DFT results

compound	symmetry	system	method	remark	result
Al6Rh5Ru	No. 71	(001) slab, 12.6 Å film	r2SCAN+D3(BJ)-ATM	-	DOS near EF (about ±0.2 eV) 0.330 states/eV per atom
Ga2AlIn2As4Sb	No. 8	-	PET-OMat-S+D3(BJ) (machine-learned potential)	-	VRH shear modulus G 30.79 GPa; Hill-averaged Young's modulus 78.58 GPa; max. Γ phonon freq. (computed cell) 351.2 1/cm; alloy formation enthalpy from the Imm2 parent compounds In2Ga3As4Sb and In2Al3As4Sb -2.593 meV per atom; Voigt-Reuss-Hill Poisson ratio ν_VRH 0.276; Vickers hardness predicted by an empirical model 4.650 GPa
Fe3V2Si	No. 194	(10-10) slab, 4.0 Å film	DFT (PBEsol)	-	E_vac − EF 4.45 eV
murdochite-type MnMg6O8	-	neutral native O interstitial, 30-atom cell, from the pure elements	DFT (PBEsol)	-	ΔEf 2.22 eV
AlInZr6	No. 200	Ga replacing Al, 1 in 4	r2SCAN meta-GGA	-	energy of substitution -0.22 eV
Hf3Pd2NiGaAl2	Amm2	(010) surface, 6.1 Å film	r2SCAN+rVV10	-	E_vac − EF 4.14 eV
ScZnIn	P31m	Ag substituting for Zn (next to 3 In and 6 Sc), 1 in 9	optPBE-vdW	-	DOS near EF (about ±0.4 eV) 0.656 states/eV per atom
YbBr2	No. 58	(010) slab, 13.5 Å film	HSE06 hybrid DFT	-	average nearest-neighbor distance 2.837 Å; film thickness t from the outermost nuclear positions 12.97 Å; min. internuclear distance 2.791 Å
Sn3CdPb3Te7	No. 1	neutral Te on the Pb site (site 2 of 3), 28-atom cell	DFT (PBEsol)	-	theoretical ε(lowest unoccupied) − ε(highest occupied) 0.000 eV
AgFeKF6	No. 5	-	HSE06 hybrid DFT	-	min. internuclear distance 1.869 Å
ZrAgAl	P63/mmc	(11-20) surface, 9.1 Å film	r2SCAN+rVV10	-	DOS near EF (about ±0.2 eV) 0.967 states/eV per atom
GaAl7Zn2Pd6Sr4	No. 121	-	r2SCAN meta-GGA	-	DOS near EF (about ±0.4 eV) 0.511 states/eV per atom; alloy formation enthalpy from the P-4m2 parent compounds Sr2Pd3ZnGa4 and Sr2Pd3ZnAl4 6.589 meV per atom
Sc4SbS2	No. 11	-	MS-PBEl	-	DOS near EF (about ±0.4 eV) 0.533 states/eV per atom
B3 AlAs	-	neutral As vacancy, 54-atom cell	HSEsol	doubtful	net spin magnetic moment per cell 1 μ_B
Zn2Ca3Sr	No. 123	-	r2SCAN-L	doubtful: it includes the strain energy of another functional's geometry	enthalpy of formation -0.15 eV per atom
Ag2KSbSe4	No. 121	(100) slab, 17.5 Å film	PET-OMAD-S (machine-learned potential)	doubtful: the cells may differ in a second way, such as a distortion that only some of them made, so their differences needn't come from the stated change	surface energy σ 0.14 J/m2
Al2AsBi	No. 122	neutral As on the Al site, 32-atom cell	DFT-LDA	-	theoretical ε(lowest unoccupied) − ε(highest occupied) 0.055 eV
MoWNb2Si8	No. 35	neutral Si vacancy (next to 1 Mo, 1 Nb, 5 Si and 3 W), 36-atom cell	HSE06 hybrid DFT	-	DOS near EF (about ±0.4 eV) 0.249 states/eV per atom
CaBa8	No. 139	-	HSE12s	-	DOS near EF (about ±0.2 eV) 1.295 states/eV per atom
Cr23C6	No. 225	vanadium replacing Cr (12-fold site), 1 in 23	DFT (PBEsol)	-	DOS near EF (about ±0.4 eV) 0.841 states/eV per atom
In2AlP3	C222	neutral P vacancy (next to 1 Al and 3 In), 24-atom cell	MS2	doubtful: the moment doesn't fit the electron count, so bands are partly filled on this k-mesh	net spin magnetic moment per cell 0.630 μ_B; largest on-site spin moment 0.096 μ_B
Al5Ni2RhRu2	No. 99	(110) slab, 4.2 Å film	HSE06 hybrid DFT	-	DOS near EF (about ±0.2 eV) 0.381 states/eV per atom
AlIn2Sb3	No. 1	Si replacing Sb (next to 3 Al, 1 In and 2 Sb), 1 in 18	DFT (PBEsol)	-	DOS near EF (about ±0.4 eV) 0.397 states/eV per atom
Pt7Sb	No. 225	In replacing Sb, 25% In	BLYP	-	DOS near EF (about ±0.4 eV) 0.992 states/eV per atom
ULi3O4	No. 139	(100) slab, 6.7 Å film	PBEsol+U+SOC	doubtful	net spin moment 0.02 μB per atom
Al2CrNb3C2	No. 156	Sn replacing Al (15-fold site), 1 in 8	r2SCAN meta-GGA	-	lattice parameter a 3.067 Å; cell parameter along the c axis 13.60 Å; avg. dopant–NN distance (15 neighbors) 3.049 Å; atomic volume change ΔΩ/Ω0 1.147 %
Ta5Pt3	Cmmm	-	r2SCAN meta-GGA	-	enthalpy of formation -0.49 eV per atom
W2Si	No. 70	(010) slab, 6.3 Å film	HSE06 hybrid DFT	-	theoretical energy gap 0.00 eV
Ga2Ti6O	No. 225	(111) slab, 18.5 Å film	SG4	-	E_vac − EF 4.19 eV
Y5Sc3As8	R-3m	-	DFT (PBEsol)	-	theoretical ε(lowest unoccupied) − ε(highest occupied) 0.000 eV
WNbCu6Te8	No. 115	neutral Nb on the Te site (next to 3 Cu and 1 Nb), 32-atom cell	r2SCAN meta-GGA	-	mean radial shift ⟨Δr⟩ of the defect's first neighbours (negative if inward) -0.147 Å; maximum atomic displacement in the host lattice 0.311 Å
Cd4HgS3Se2	Imm2	(010) surface, 10.5 Å film	DFT-LDA	-	theoretical Eg (direct) 1.154 eV